Computed values

| formula | space group | method | net magnetic moment μ [μB/atom] |
|---|---|---|---|
| HfCrC | P3m1 | HSE12 | 0.7 |